Simulation summary

monoclinic PbGa9 (No. 5) by PET-OMAD-S (machine-learned potential) -> enthalpy of formation 0.04 eV/atom
ScAlN2 (P4/mmm), +1.6% biaxial strain in the (110) plane, other dimensions held by GW (G₀W₀@PBEsol) -> calculated band-gap energy 1.90 eV
tetragonal Si2CGe (No. 115), -1% axial strain in the [110] direction by DFT (PBEsol) -> volume per atom 14.9 Å3/atom
monoclinic PdRu3SiGe3 (No. 6) by SevenNet-0 (machine-learned potential) -> enthalpy of formation -0.41 eV/atom